1. MgVPBr (P4/mmm, tetragonal), neutral phosphorus monovacancy, 32-site supercell: DFT (PBE) total magnetic moment per cell 0.001 μB, largest on-site spin moment 2.620 μB
2. MoSSe (P-6m2), P substituting for Se, 1 in 8: DFT-LDA (remark: doubtful) total magnetic moment per cell 0.000 μB, largest on-site spin moment 0.000 μB
3. ZnIn2Se4 (I-4), neutral Zn vacancy, under -1% of biaxial strain in the (001) plane, 35-atom cell: DFT (PBE) (remark: doubtful: the moment doesn't fit the electron count, so bands are partly filled on this k-mesh) total magnetic moment per cell 1.501 μB, largest on-site spin moment 0.180 μB
4. SnGeSe4 (I-4, tetragonal), iron-on-tin substitution, 1 in every 5 substituted: DFT (PBEsol) total magnetic moment per cell 4 μB, largest on-site spin moment 3.017 μB